Calculated properties

PBEsol predicts that Si: the Si(001) surface with 1 B, 1 Ge and 1 Si added, structure 66dfc8 has an energy from the start of -0.58 eV.